{"formula": "Bi3 Ca7 O2", "sg": "Cmmm", "xc": "r2SCAN+rVV10", "magnetization M [Bohr magnetons per atom]": 0.00}